| compound | symmetry | system | method | result |
|---|---|---|---|---|
| cubic zirconium vanadate | No. 205 | iridium-on-vanadium substitution (Ir_{V}), 1 out of 8 | DD-PBE0 | computed gap between filled and empty levels 2.913 eV |
| Nb2TiSi6 | No. 21 | - | r²SCAN+D3(BJ)-ATM | density of states within about 0.4 eV of the Fermi level 0.274 states/eV per atom |
| TiCr2Ag2Se6 | No. 162 | (10-10) surface plane, 16.3 Å slab | DFT-r2SCAN | magnetic moment 0.5 μB/atom |
| In2ZrSc9 | No. 123 | hafnium-on-scandium substitution (Hf_{Sc}) (site 2 of 4), 11.1% Hf doping | DFT-PBEsol | density of states within about 0.4 eV of the Fermi level 1.273 states/eV per atom |